Computed values

Task: estimate the LDA on r2SCAN+rVV10 geometries result for a free-standing (-101) film of 8 cation layers cut from monoclinic (P21/c) Hf0.5Zr0.5O2 (Hf and Zr in alternate planes, with 1 NH3 taken up on each face per 35 Å² cell) (remark: not checked against measurements).
Answer: specific surface energy (mean of both faces, relative to the crystal and free NH3 at 0 K) 0.9 J m-2, energy measured from the monoclinic (P21/c) bulk and a reservoir of free NH3 at 0 K 246.1 meV per cation and [E(slab + n NH3) − E(bare slab) − n E(NH3)]/n -1.482 eV

Q: What does one-shot HSE06 on r2SCAN+rVV10 orbitals and geometries give for a freestanding (100)-oriented rutile SnO2 (P42/mnm) film 6 cation layers thick (2×1 surface cell of 30 Å², each face with 1 units of 3 O exchanged for 2 N) (remark: not checked against measurements)?
A: The specific surface energy (mean of both faces, relative to the crystal and free NH3 and H2O at 0 K) is 3.3 J m-2, the energy above bulk rutile (P42/mnm) plus free NH3 and H2O at 0 K is 1032.3 meV per cation, the reaction energy ΔE of the bare slab with NH3, giving off H2O, per 3 O removed and 2 N incorporated (ΔE < 0 favourable) is 3.645 eV and the ionisation energy change ΔIE from the bare film (bulk band-edge reference, two-face average) is -1.42 eV.

Q: What does one-shot HSE06 on r2SCAN+rVV10 orbitals and geometries give for an unsupported (010) thin film of polar orthorhombic HfO2 (space group Pmn21) with a thickness of 6 metal-atom layers (Miller indices referred to a 3.4 × 5.1 × 3.8 Å cell, 2 H2O adsorbed per 26 Å² surface cell on each side) (remark: the same calculation in r2SCAN+rVV10 missed its lab check)?
A: The specific surface energy (mean of both faces, relative to the crystal and free H2O at 0 K) is 0.1 J m-2 and the [E(slab + n H2O) − E(bare slab) − n E(H2O)]/n is -0.589 eV.

Q: What does LDA on rescaled PBEsol geometries give for the (11 -1 1) surface plane of platinum (space group Fm-3m) (non-reconstructed, misoriented from the (100) plane) (remark: not checked against measurements)?
A: The specific surface energy is 2.4 J m-2.

Q: What does one-shot HSE06 on r2SCAN+rVV10 orbitals and geometries give for a free-standing (111) film of 5 cation layers cut from cubic (fluorite, Fm-3m) CeO2 (with 2 × (O added as a peroxide) on each face per 51 Å² cell) (remark: not checked against measurements)?
A: The specific surface energy (mean of both faces, relative to the crystal and free O2 at 0 K) is 1.1 J m-2, the energy relative to bulk cubic fluorite (Fm-3m) and free O2 at 0 K is 362.7 meV per cation, the energy change on O2 uptake by the bare film to form peroxide, per oxygen atom added (negative if favored) is 0.535 eV and the ionisation energy change ΔIE from the bare film (bulk band-edge reference, two-face average) is 0.81 eV.

Q: What does PBEsol on r2SCAN+rVV10 geometries give for a free-standing ZrO2 slab (parent phase: antipolar orthorhombic Pbca, orientation: (201), cation layers: 8) (Miller indices referred to a 10.1 × 5.3 × 5.1 Å cell, 6 H2O adsorbed per 75 Å² surface cell on each side) (remark: the same calculation in r2SCAN+rVV10 missed its lab check)?
A: The specific surface energy (mean of both faces, relative to the crystal and free H2O at 0 K) is -0.2 J m-2 and the [E(slab + n H2O) − E(bare slab) − n E(H2O)]/n is -1.288 eV.

Task: estimate the r2SCAN on r2SCAN+rVV10 geometries result for a free-standing (0001) film of 4 cation layers cut from hexagonal (P-3m1) La2O3 (indexed on a 3.9 × 3.9 × 6.1 Å cell, 2×2 cell, with 1 H2O taken up on each face per 53 Å² cell) (remark: the same calculation in r2SCAN+rVV10 missed its lab check; it may have no barrier to the lower form; only metastable).
Answer: specific surface energy (mean of both faces, relative to the crystal and free H2O at 0 K) 0.5 J m-2 and [E(slab + n H2O) − E(bare slab) − n E(H2O)]/n -0.878 eV

Q: What does one-shot HSE06 on r2SCAN+rVV10 orbitals and geometries give for an unsupported (111) thin film of brookite-phase TiO2 with 4 cation layers (Miller indices referred to a 9.2 × 5.4 × 5.1 Å cell, 4 H2O adsorbed per 74 Å² surface cell on each side) (remark: the same calculation in r2SCAN+rVV10 missed its lab check)?
A: The specific surface energy (mean of both faces, relative to the crystal and free H2O at 0 K) is 0.0 J m-2 and the [E(slab + n H2O) − E(bare slab) − n E(H2O)]/n is -1.005 eV.